DFT results

| formula | symmetry | theory | result |
|---|---|---|---|
| O6RbTaTe | Imma | r2SCAN shifted to the HSE06 gap | zero-frequency electronic refractive index 1.88; high-frequency dielectric constant ε_∞ 3.55; n(589 nm) 1.93; optical anisotropy Δn in the long-wavelength limit 0.087; birefringence value (Δn) at λ = 589 nm 0.099; Abbe number (ν_d) 31 |
| NaCl-type ytterbium(II) telluride | - | r2SCAN+rVV10 | unscreened intraband plasma energy 1.16 eV; ħω of the lowest plasmon 12.41 eV; solar energy absorption of an opaque layer 75 %; luminous transmittance of a 10 nm thick film 73 %; average interband dielectric loss factor ε″ over the 800–2500 nm band 7.5 |